Within SCAN, tetragonal Ba<sub>3</sub>HfTi<sub>2</sub>O<sub>9</sub> (P4/mmm) (at 9 GPa) (remark: doubtful) is found to have a hole mass (harmonic mean over directions) of 1.151 m_e.
monoclinic ordered Si<sub>0.5</sub>Ge<sub>0.5</sub> (C2/c) (at 1.5 GPa) was studied in r2SCAN, where its hole mass (harmonic mean over directions) equals 0.164 m_e.
Within LDA, monoclinic ordered Si<sub>0.25</sub>Ge<sub>0.75</sub>O<sub>2</sub> (C2) is found to have a hole mass (harmonic mean over directions) of 2.504 m_e.
γ-Si3N4 (Fd-3m) (-1.6% biaxial strain in the (110) plane) was studied in GFN1-xTB (tight binding), where its hole mass (harmonic mean over directions) equals 0.902 m_e, its energy relative to the unstrained cell equals 8.388 meV/atom and its mean in-plane stress, positive in tension equals -9.534 GPa.
Within r2SCAN, orthorhombic BiSbSe<sub>4</sub> (Cmcm) is found to have a hole mass (harmonic mean over directions) of 0.883 m_e.
hexagonal Cs<sub>3</sub>ClBr<sub>2</sub> (P-6m2) was studied in LDA (remark: doubtful), where its hole mass (harmonic mean over directions) equals 2.277 m_e.
trigonal ordered Ge<sub>0.25</sub>Si<sub>0.75</sub> (P3m1) (at 2 GPa) was studied in GFN1-xTB (tight binding), where its hole mass (harmonic mean over directions) equals 0.325 m_e.
Within PBE, rhombohedral CrAl<sub>3</sub>O<sub>6</sub> (R3) (remark: doubtful) is found to have a hole mass (harmonic mean over directions) of 5.745 m_e.
orthorhombic GaAl<sub>2</sub>Sb<sub>3</sub> (Imm2) (+2% uniaxial strain along [010]) was studied in r2SCAN, where its hole mass (harmonic mean over directions) equals 0.140 m_e.
Within LDA (VWN), cubic Ca<sub>3</sub>PbF<sub>8</sub> (Pm-3m) is found to have a hole mass (harmonic mean over directions) of 2.374 m_e.
tetragonal ordered Sn<sub>0.5</sub>Ge<sub>0.5</sub>O<sub>2</sub> (I4<sub>1</sub>md) (-1.5% biaxial strain in the (001) plane) was studied in revPBE+D3, where its hole mass (harmonic mean over directions) equals 1.416 m_e, its energy relative to the unstrained cell equals 4.429 meV/atom and its mean in-plane stress, positive in tension equals -4.261 GPa.
Within r2SCAN, monoclinic HgZn<sub>5</sub>Se<sub>6</sub> (Pm) (+1% biaxial strain in the (001) plane) is found to have a hole mass (harmonic mean over directions) of 0.265 m_e, an energy relative to the unstrained cell of 1.639 meV/atom and a mean in-plane stress, positive in tension of 1.178 GPa.
orthorhombic In<sub>6</sub>P<sub>5</sub>As (C222) (+2.4% biaxial strain in the (001) plane) was studied in r2SCAN, where its hole mass (harmonic mean over directions) equals 0.115 m_e, its energy relative to the unstrained cell equals 8.054 meV/atom and its mean in-plane stress, positive in tension equals 2.029 GPa.
hexagonal PbSrPt<sub>2</sub>O<sub>6</sub> (P-6m2) was studied in mBJ (remark: doubtful), where its hole mass (harmonic mean over directions) equals 2.484 m_e.
Within PBE, orthorhombic Sn<sub>2</sub>CO<sub>6</sub> (C222) (remark: doubtful) is found to have a hole mass (harmonic mean over directions) of 4.812 m_e.
WMo3Te8 (Pmm2) (+0.8% biaxial strain in the (010) plane) was studied in LDA, where its hole mass (harmonic mean over directions) equals 1.317 m_e.
BaPbTi2O6 (Pmm2) (-1% uniaxial strain along [001]) was studied in r2SCAN (remark: doubtful), where its hole mass (harmonic mean over directions) equals 0.904 m_e.
Within rev-vdW-DF2, tetragonal YScInN<sub>3</sub> (I4mm) (-1% biaxial strain in the (100) plane) is found to have a hole mass (harmonic mean over directions) of 0.397 m_e.
monoclinic SiO<sub>2</sub> (C2/c) was studied in GLLB-SC (remark: doubtful), where its hole mass (harmonic mean over directions) equals 2.955 m_e.
orthorhombic GeTeO<sub>4</sub> (Cmmm) was studied in PBEsol, where its hole mass (harmonic mean over directions) equals 0.548 m_e.
TiSiO4 (F-43m) was studied in LDA (remark: doubtful), where its hole mass (harmonic mean over directions) equals 1.627 m_e.
tetragonal Al<sub>3</sub>As<sub>2</sub>Sb (I-4m2) (+1.5% uniaxial strain along [001], other dimensions held) was studied in PBE, where its hole mass (harmonic mean over directions) equals 0.188 m_e, its energy relative to the unstrained cell equals 1.555 meV/atom and its uniaxial stress, positive in tension equals 1.363 GPa.
cubic GeC<sub>7</sub> (P-43m) (-0.5% biaxial strain in the (001) plane) was studied in r2SCAN, where its hole mass (harmonic mean over directions) equals 0.328 m_e, its energy relative to the unstrained cell equals 0.908 meV/atom and its mean in-plane stress, positive in tension equals -4.106 GPa.
Within PBEsol, a sheet of Sb2STe2 is found to have a hole mass (harmonic mean over directions) of 0.317 m_e.